First-principles data

When MgRuRh6 in P4/mmm is calculated with r2SCAN, the ωp is 5.65 eV, the root mean square (RMS) electron velocity on the Fermi surface is 4.47 ×10⁵ m/s, the λ × ρ0 is 7.40 ×10⁻¹⁶ Ω m², the min. plasma freq. is 4.28 eV, the maximum plasma energy ħω_p is 6.23 eV and the resistivity × MFP along the best axis is 6.15 ×10⁻¹⁶ Ω m².
When Cs2RbTlF6 in Fm-3m is calculated with r2SCAN, the average QTAIM charge of Cs is 0.93 e, the average QTAIM charge of Rb is 0.90 e, the average QTAIM charge of Tl is 1.90 e and the average QTAIM charge of F is -0.78 e.
When Zr4IrAu in P4/mmm is calculated with r2SCAN, the worst-axis resistivity scaling figure of merit ρ0 × λ is 35.0 ×10⁻¹⁶ Ω m².
When C₁₈H₁₇BrO₄ in #2 is calculated with r²SCAN+rVV10, the calculated energy gap is 2.16 eV.
When LaNaKCl₅ in #15 is calculated with r²SCAN+rVV10, the formation energy from the elements is -2.44 eV per atom.
We ran r²SCAN shifted to the HSE06 gap on EuSbF₈ in #11 and found that its direct optical absorption onset E_onset at 1 μm⁻¹ is 4.64 eV, its calculated excess of the optical onset over the energy gap is 0.00 eV, its direct optical absorption onset E_onset at 10 μm⁻¹ is 5.89 eV, its direct absorption coefficient at 589 nm is 0.00 per μm and its photovoltaic efficiency limit of a 0.5 μm film from direct optical transitions is 0.0 %.
We ran r²SCAN+rVV10 on C24H16Cl4Cu2FeN8 in P-1 and found that its elastic constant C44 is 14.4 GPa, its elastic constant C55 is 4.4 GPa, its elastic constant C66 is 6.5 GPa, its elastic constant C14 is -7.0 GPa, its elastic constant C15 is 0.7 GPa and its elastic constant C16 is -0.4 GPa.
We ran r²SCAN+rVV10 on C4H6N8O4 in Fdd2 and found that its hull distance is 432 meV per atom, its atomization energy per atom is 4.45 eV per atom and its crystallographic density Dx is 1.94 g/cc.